Simulation summary

CHGNet 0.3.0 (machine-learned potential) predicts that orthorhombic Si2CGe [#26] ((100) biaxial strain, ε = -0.5%) (remark: doubtful: it relaxed to a cell whose proportions differ from the given one's by over 8%) has a volume of 14.8 Å³/atom.
DSH gives monoclinic RuO4 [#15] (external pressure of 3 GPa) a calculated direct band gap of 5.008 eV.
LDA gives cubic Li6PO5I [#216] ((001) biaxial strain, ε = +1%) (remark: doubtful) a hole eff. mass (directional harmonic avg.) of 2.973 m₀.
TM gives rhombohedral MgLa2HfO6 [#148] (same cell size and shape as MgLa2GeO6) a calculated direct band gap of 4.775 eV.
HSE06 predicts that tetragonal Y2RePt3Si4 [#115] ((001) biaxial strain, ε = +3%) has an electronic density of states near the Fermi level (within about 0.2 eV) of 0.297 states/eV per atom, an E_strain of 24.49 meV/atom and a mean in-plane normal stress in the tension-positive convention of 7.632 GPa.
r2SCAN gives rhombohedral Fe3NiSi4 [#146] an electronic density of states near the Fermi level (within about 0.2 eV) of 0.266 states/eV per atom, a spin polarization near EF of -54.95 % and a largest local magnetic moment (spin contribution) of 0.769 Bohr magnetons.
r2SCAN predicts that cubic HfC [#225] (same cell size and shape as TiC) (remark: without LO-TO splitting) has a highest optical phonon frequency at Γ of 612 cm-1.
r2SCAN gives trigonal Zn4S2SeTe [#156] ([0001] axis strained uniaxially by +2%) an electron effective mass m* of 0.16 m₀.